FeSi2Zr2 in No. 127, (100) slab, 9.2 Å film | r2SCAN+rVV10 | surface energy: 2.42 J/m2
AlAsGaSb in No. 26, (010) slab, 14.4 Å film | WC | electron affinity: 4.20 eV
Co4PdZr in No. 216, neutral carbon interstitial (C_i), 24-atom cell | DFT (PBEsol) | density of states within about 0.4 eV of the Fermi level: 1.239 states/eV per atom | spin polarisation near the Fermi level: -55.66 % | net spin moment of the cell: 18.64 μB | largest spin moment on one atom: 1.553 μB
Zr3Ti3Ge2P in P-62m | mBEEF | density of states within about 0.4 eV of the Fermi level: 0.460 states/eV per atom
CuSbSn in No. 156, (11-20) slab, 6.1 Å film | HSE06 hybrid DFT (remark: doubtful: it includes the strain energy of another functional's geometry) | surface energy: 0.37 J/m2
Ba2InO4 in No. 139 | SevenNet-l3i5 (machine-learned potential) | elastic constant C44: 33.68 GPa | Poisson's ratio (Hill average): 0.308 | longitudinal speed of sound in a polycrystal: 4.692 km/s | transverse speed of sound in a polycrystal: 2.469 km/s | elastic Debye temperature: 314.3 K
Cu3TaZn2 in No. 123, neutral zinc antisite on the copper site (Zn_Cu) (13-fold site), 24-atom cell | r2SCAN meta-GGA | mean outward shift of the defect site's first shell of neighbours: 0.020 Å | largest shift of a host atom: 0.058 Å
SnPbCd2Br4I4 in P-1 | rVV10 (remark: doubtful: it relaxed to a cell whose proportions differ from the given one's by over 8%) | volume: 35.9 Å³/atom
LaPd2Sc in No. 123, (110) slab, 9.5 Å film | r2SCAN meta-GGA | calculated band gap: 0.00 eV
FeSc4Te in No. 15 | DFT (PBEsol) | elastic Debye temperature: 263.6 K
Ta13W3 in No. 38, neutral oxygen interstitial (O_i), 32-atom cell | DFT (PBEsol) | density of states within about 0.4 eV of the Fermi level: 0.972 states/eV per atom
SnTi2 in No. 194, silicon on the titanium site (Si_Ti) (11-fold site), 1 in 24 | r2SCAN meta-GGA | substitution energy: 1.73 eV
N3Nb4Ti2 in No. 8, hafnium on the niobium site (Hf_Nb) (site 3 of 3), 1 in 12 | PET-OMat-S (machine-learned potential) | substitution energy: -0.54 eV
Fe3Pt5 in No. 10, nickel on the iron site (Ni_Fe) (next to 2 Fe and 10 Pt), 1 in 12 | DFT (PBEsol) | lattice constant a: 5.380 Å | lattice constant b: 3.817 Å | lattice constant c: 5.393 Å | mean distance from the doped site to its 12 nearest neighbours: 2.688 Å | change in volume per atom: -0.232 %
Rh3V2 in No. 71, (010) slab, 5.4 Å film | DFT (PBEsol) | density of states within about 0.2 eV of the Fermi level: 1.476 states/eV per atom | spin polarisation near the Fermi level: 9.00 %
Ir3Sc5 in No. 2, neutral iridium monovacancy (V_Ir) (9-fold site), 32-atom cell | DFT (PBEsol) | density of states within about 0.4 eV of the Fermi level: 0.845 states/eV per atom